First-principles data

formula & space group & system & functional & remark & theoretical E$_{g}$ [eV] \\
\hline
Ga$_{6}$ZnSiN$_{8}$ & Pm & lattice fixed to that of ZnIn$_{6}$SiN$_{8}$ & HSE & doubtful: the step to a band edge, which was taken from another method's bands, may not hold here & 1.5 \\
VPtTe4 & P2/m & - & HSEsol & - & 0.0 \\